| crystal | case | method | remark | bond distance R(O–Hf) [Å] | interatomic distance of the O-C bond (substrate to adsorbate) [Å] |
|---|---|---|---|---|---|
| bare monoclinic HfO2(001) | surface O atom (bonded to 2 Hf, and to C of the adsorbate; 0.2 Å above the adsorbate-free surface's top heavy atom) beside intact adsorbed acetylacetone (enol), coverage 0.95 per nm² | r²SCAN+rVV10 | the surface is metastable, as it has a lower form; at best metastable, as a reacted form is lower; a bond of the surface opens | 2.14 | 1.43 |